{"formula": "the first transition state in the aqueous cleavage of the Ge-Si bond of Ge(SiH3)(OH)2-SiH3 (a cluster model of SiGe) by OH⁻", "case": "1 further explicit water, etchant at 1 mol/L, associative path; at this point: Ge-O forms and H transfer", "xc": "B3LYP-D4/C-PCM", "Ge(central)–Si(leaving) bond length [angstrom]": 2.391, "magnitude of the imaginary wavenumber [cm⁻¹]": 667, "internuclear distance of the nascent Ge–O bond [angstrom]": 2.773, "angle between the forming bond and the leaving-group bond [degrees]": 75}
{"formula": "the second intermediate in the aqueous cleavage of the Ge-Si bond of Ge(OH)3-SiH3 (a cluster model of SiGe) by OH⁻ with N(CH3)4⁺", "case": "3 further explicit waters, etchant at 1 mol/L, its parts already together, associative path; at this point: with the bond broken and a new group on the center", "xc": "B3LYP-D4/C-PCM", "Ge(central)–Si(leaving) bond length [angstrom]": 4.158}
{"formula": "the second transition state in the aqueous cleavage of the Ge-Si bond of Ge(OH)3-SiH3 (a cluster model of SiGe) by HF with H3O⁺", "case": "3 further explicit waters, etchant at 1 mol/L, its parts already together, associative path; at this point: Ge-Si breaks and 3 H transfers", "xc": "B3LYP-D4/C-PCM", "Ge(central)–Si(leaving) bond length [angstrom]": 3.468, "magnitude of the imaginary wavenumber [cm⁻¹]": 114}